Compound & Symmetry & Case & Theory & Remark & Result \\
\hline
Ge2 La1 Ni2 Zr1 & #164 & - & r2SCAN meta-GGA & - & E$_{f}$ -0.81 eV atom⁻¹ \\
Cd1 S2 Zn1 & #160 & [0001] axis strained uniaxially by -2.4% & DFT (PBEsol) & - & mean atomic volume 21.7 Å³/atom \\
WCrSi2C4 & P3m1 & - & DFT (PBEsol) & - & minimum optical phonon frequency ω$_{min}$ at the Γ point (imaginary modes negative) 75.98 cm^-1 \\
Co1 La6 O12 & #148 & - & HSE06 hybrid DFT & - & theoretical E$_{g}$ 1.36 eV \\
Br4 Cl2 Cs1 In1 Zn1 & #5 & - & DFT (PBEsol) & - & G$_{H}$ 6.01 GPa; Young's modulus (Voigt–Reuss–Hill average) 16.02 GPa; highest Γ-point phonon frequency of the simulation cell 240.2 cm^-1; mixing enthalpy with respect to P312 CsZnInCl$_{6}$ and P312 CsZnInBr$_{6}$ 0.058 meV atom⁻¹; Poisson's ratio (Voigt–Reuss–Hill average) 0.334; longitudinal acoustic velocity (polycrystalline average) 2.522 km/s \\
MnNi3Ga2 & P-3m1 & -1.5% biaxial strain in the (0001) plane & SevenNet-0 (machine-learned potential) & without LO-TO splitting & highest optical phonon frequency at Γ 243 cm^-1 \\
Bi1 Li1 Rb2 & #63 & - & HSE06 hybrid DFT & - & theoretical E$_{g}$ 0.80 eV \\
fluorite-type CoSi2 & Fm-3m & - & DFT (PBEsol) & - & electronic density of states near the Fermi level (within about 0.2 eV) 0.342 states/eV per atom; Fermi-surface average of v$_{F}$ 7.488 10⁵ m/s \\
AgInGeSe4 & I-4 & - & DFT-LDA & - & mean atomic volume 24.7 Å³/atom \\
Nb3MoAl2C2 & P3m1 & - & r2SCAN meta-GGA & - & room-temperature resistivity 19.8 μΩ·cm \\
Cu2 Ga3 La1 & #191 & - & SG4 & - & electronic density of states near the Fermi level (within about 0.2 eV) 0.301 states/eV per atom \\
La4 Mg1 N4 Zn1 & #65 & - & DFT (PBEsol) & - & theoretical E$_{g}$ 0.00 eV \\
CrB-type NbB & - & under biaxial strain of +1.5% in the (010) plane & r2SCAN+SOC & - & electronic density of states near the Fermi level (within about 0.2 eV) 0.221 states/eV per atom; Fermi-surface average of v$_{F}$ 5.919 10⁵ m/s; E(ε) − E(0) 9.821 meV atom⁻¹; direction-averaged in-plane stress σ$_{ip}$ (positive for tension) 8.983 GPa \\
Br2 Cl4 Cs1 Li1 Sn1 & #5 & - & r2SCAN+D3(BJ) & - & mixing enthalpy with respect to P312 CsLiSnCl$_{6}$ and P312 CsLiSnBr$_{6}$ -3.194 meV atom⁻¹ \\
RuNi2Cu & P-6m2 & +1% biaxial strain in the (11-20) plane, other dimensions held & r2SCAN meta-GGA & - & electronic density of states near the Fermi level (within about 0.2 eV) 1.011 states/eV per atom; Fermi-surface average of v$_{F}$ 3.401 10⁵ m/s; E(ε) − E(0) 3.708 meV atom⁻¹; direction-averaged in-plane stress σ$_{ip}$ (positive for tension) 4.885 GPa \\
Al4 As4 Ga1 P1 & #119 & - & r2SCAN meta-GGA & without LO-TO splitting & highest optical phonon frequency at Γ 438 cm^-1 \\